formula, space group, theory, remark, hole mass (harmonic mean over directions) [m_e], shear modulus (Hill average) [GPa], Young's modulus (Hill average) [GPa], elastic constant C11 [GPa], elastic constant C12 [GPa]
Ag2Se4W, "I-42m, no. 121", BEEF-vdW, doubtful: it relaxed to a cell whose proportions differ from the given one's by over 8%, 0.799, 7.43, 18.26, 45.75, 7.20